Computed values

near-interface Si dangling bond with three C back-bonds at SiO₂ on both polar faces of 4H-SiC, in model 2, 0.7 Å into the 4H-SiC from interface 1, the Si face, (0001), of 4H-SiC against SiO2, total charge 0, reaction: Si• + H2 → Si-H + H
functional: HSE06
remark: one path at one site in one model; this method missed its lab check
energy of the initial state with respect to the neutral dangling bond plus free H₂: 0.55 eV
apparent reaction barrier measured from the isolated neutral dangling bond and gaseous H₂: 1.16 eV
FS energy referenced to the separated reactants, neutral dangling bond and gas-phase H₂: 1.12 eV
reaction energy referenced to isolated reactants, with the products fully separated: 0.79 eV

V_O + 1H defect complex in a-InGaZnO₄ (3 K/ps quench), charge +1, with H bonded to Ga at 1.70 Å, Zn at 1.79 Å, In at 2.41 Å, and 2.76 Å from the nearest O
functional: r2SCAN
remark: a learned potential made the glass; this method's wavenumbers just missed their lab check
harmonic ν_max of H: 1415 cm^-1
Bader net charge on hydrogen: -0.47 e

isolated neutral Li–W atom pair, lowest-lying state found, classical elastic scattering, repulsive part of the interaction, Li initially at rest, vs. W lab kinetic energy
functional: scalar-relativistic r²SCAN
remark: not checked against measurements
nuclear stopping cross section at 2749 eV: 406 eV Å²
nuclear stopping cross section at 8247 eV: 657 eV Å²
nuclear stopping cross section at 27490 eV: 994 eV Å²
nuclear stopping cross section at 82470 eV: 1260 eV Å²

amorphous GaZnO_x (Ga/Zn = 5/1), O atom (bonded to 3 Ga; 2.98 Å from the defect) at interstitial H (charge -1; as a hydroxyl; nearest metals Ga at 2.3 Å, Zn at 2.4 Å, Ga at 2.5 Å, Ga at 2.6 Å and Ga at 2.7 Å)
functional: LAK on r²SCAN geometries
remark: such values missed their lab check; a learned potential made the glass; metals trap two of the electrons, and in HSE06 such forms are almost never as stable as charge +1; includes a lasting rearrangement of the glass
nuclear quadrupole coupling constant C_Q of ¹⁷O: 3.58 MHz